Within HSE06, Zn substituting for Mg in MgZr2N3 in Pnma (1 in 8) is found to have an energy of substitution of 2.26 eV.

Pb substituting for In (site 2 of 4) in In4NAs3 in P21 (1 in 16) was studied in HSE06, where its energy of substitution equals 0.64 eV.

A substitutional Pb impurity at the Mg site (site 1 of 2) in Mg2La in P63/mmc (on 1 of 24 sublattice sites) was studied in PET-OMat-S (machine-learned potential), where its energy of substitution equals -1.00 eV.

A substitutional Ge impurity at the Si site in CaNi3Si2 in P6/mmm (on 1 of 12 sublattice sites) was studied in AM05 (remark: doubtful: it includes the strain energy of another functional's geometry), where its energy of substitution equals 0.53 eV.

Within SevenNet-0 (machine-learned potential), a substitutional Ag impurity at the Pt site in PtPdCuSn in I-4m2 (on 1 of 8 sublattice sites) is found to have an energy of substitution of 0.91 eV.

Au substituting for Ni in Zr3CoNiSi3 in Amm2 (1 in 6) was studied in PBEsol, where its energy of substitution equals 0.91 eV.

A substitutional Zn impurity at the Ga site (site 1 of 3) in Ga3AlP2Sb2 in R3m (on 1 of 12 sublattice sites) was studied in PET-OMAD-S (machine-learned potential), where its energy of substitution equals 0.22 eV.

A substitutional I impurity at the Te site (site 2 of 3) in ordered Cd0.25Hg0.75Te in Pmn21 (on 1 of 16 sublattice sites) was studied in r2SCAN, where its energy of substitution equals 0.24 eV.